Simulation summary

## NaIn3S5 (Pbam)
r²SCAN results
electrons per atom (filled shells, In 5s): 0.9
band centre from the valence band top (filled shells, In 5s): -5.53 eV
electrons per atom (filled shells, In 5p): 1.5
electrons per atom (filled shells, S 3p): 4.7
band centre from the valence band top (filled shells, S 3p): -1.86 eV

## tetragonal HfTi<sub>2</sub>Sn (No. 123)
r²SCAN results
electrons per atom (filled shells, Sn 5p): 3.2
band centre from the Fermi level (filled shells, Sn 5p): -3.13 eV

## monoclinic AgGa<sub>2</sub>Sn (No. 15)
r²SCAN results
electrons per atom (filled shells, Sn 5s): 1.6
band centre from the Fermi level (filled shells, Sn 5s): -6.66 eV
electrons per atom (filled shells, Sn 5p): 2.4
band centre from the Fermi level (filled shells, Sn 5p): -3.17 eV

## Li8Pb2Mn2O11 (P1)
r2SCAN+U results
electrons per atom (filled shells, Pb 6s): 1.2
band centre from the valence band top (filled shells, Pb 6s): -7.04 eV
electrons per atom (filled shells, Pb 6p): 1.1
band centre from the valence band top (filled shells, Pb 6p): -3.68 eV
electrons per atom (filled shells, Mn 3d): 4.8
band centre from the valence band top (filled shells, Mn 3d): -4.12 eV

## monoclinic Sc<sub>6</sub>ON<sub>5</sub> (No. 12)
r²SCAN results
electrons per atom (filled shells, Sc 3d): 1.4
band centre from the Fermi level (filled shells, Sc 3d): -4.09 eV
electrons per atom (filled shells, O 2p): 5.0
band centre from the Fermi level (filled shells, O 2p): -6.18 eV
electrons per atom (filled shells, N 2p): 4.3
band centre from the Fermi level (filled shells, N 2p): -4.03 eV

## In7Sn5 (Pmm2)
r²SCAN results
electrons per atom (filled shells, Sn 5p): 2.3
band centre from the Fermi level (filled shells, Sn 5p): -3.20 eV

## orthorhombic Cr<sub>2</sub>CoNi (No. 47)
r²SCAN results
electrons per atom (filled shells, Cr 3d): 5.1
band centre from the Fermi level (filled shells, Cr 3d): -2.07 eV
electrons per atom (filled shells, Co 3d): 7.8
band centre from the Fermi level (filled shells, Co 3d): -1.83 eV
electrons per atom (filled shells, Ni 3d): 8.8
band centre from the Fermi level (filled shells, Ni 3d): -2.22 eV

## orthorhombic HfCu<sub>2</sub>Zn<sub>2</sub> (No. 59)
r²SCAN results
electrons per atom (filled shells, Hf 5d): 3.5
band centre from the Fermi level (filled shells, Hf 5d): -2.22 eV
electrons per atom (filled shells, Cu 3d): 9.7
band centre from the Fermi level (filled shells, Cu 3d): -3.22 eV
electrons per atom (filled shells, Zn 3d): 9.9
band centre from the Fermi level (filled shells, Zn 3d): -7.47 eV